DFT results

Crystal; System; Theory; Remark; Result
bcc Mo(110) / 4 atomic planes of bcc Ta(110) / hcp Ru(0001) junction; bottom-to-top order, 5:5:6 commensurate interface supercell (surface cells per layer), max. strain 2.6%, layer-to-layer twist of close-packed rows 0°, then 19°; r2SCAN meta-GGA; "this method missed its lab check; an idealized interface"; "work of adhesion (between the lower Mo and the Ta) 6.01 J/m²; work of adhesion Wad at the Ta/upper Ru interface 5.13 J/m^2"
the hcp Ru(0001) / fcc Ir(111) junction; listed from the bottom up, strained by up to 0.3%, close-packed rows parallel; RPBE; "the same calculation in r2SCAN missed its lab check; an idealized interface"; work of adhesion between lower Ru and upper Ir 4.62 J/m^2
bcc Mo(110) / L12 Zr3Al(111) junction; stack given from the bottom up, 18/4 in-plane cell matching, maximum strain 2.3%, parallel close-packed rows; r2SCAN meta-GGA; "this method missed its lab check; an idealized interface"; Wad of the Mo/Zr3Al interface with Mo below 4.21 J/m^2
fcc Rh(111) / 7 atomic planes of N-terminated WC-type TaN(0001) / fcc Rh(111) junction; bottom layer first, near-coincidence cell with 16, 13 and 16 surface unit cells, strain no more than 1%, twist angles between neighbouring crystals' close-packed directions θ1 = 14°, θ2 = 14°, leads mutually twinned; DFT (PBEsol); "the same calculation in r2SCAN missed its lab check; an idealized interface"; Wa of the upper Rh/TaN interface 2.84 J/m^2
fcc Rh(111) / 1 atomic plane of hcp Ti(0001) / fcc Rh(111) junction; bottom layer first, near-coincidence cell with 16, 13 and 16 surface unit cells, strain no more than 1%, twist angles between neighbouring crystals' close-packed directions θ1 = 14°, θ2 = 14°, leads mutually twinned; RPBE; "the same calculation in r2SCAN missed its lab check; an idealized interface"; work of adhesion Wad at the Ti/upper Rh interface 4.88 J/m^2
coincidence interface of Ru(0001) with Si-terminated 3C-SiC(111); periodic interface cell with 4:3 surface cells, 30° between the lattices, SiC strain 1.4% × 1.4%; r2SCAN meta-GGA; "this method missed its lab check; an idealized interface"; Wad 4.11 J/m^2
CsCl-type RuSi(110)–rock-salt TaN(111)–CsCl-type RuSi(110) trilayer with 7 atomic planes of Ta-terminated TaN; bottom-to-top order, 8:11:8 commensurate interface supercell (surface cells per layer), max. strain 3.6%, layer-to-layer twist of close-packed rows 8°, then 8°; r2SCAN meta-GGA; "this method missed its lab check; an idealized interface"; adhesive work between TaN and the RuSi above it 4.14 J/m^2
hcp Ru(0001) / P-3m1 Pt2Al3(11-20) junction; stack given from the bottom up, 12/2 in-plane cell matching, maximum strain 2.1%, parallel close-packed rows; RPBE; "the same calculation in r2SCAN missed its lab check; an idealized interface"; Wad of the Ru/Pt2Al3 interface with Ru below 2.89 J/m^2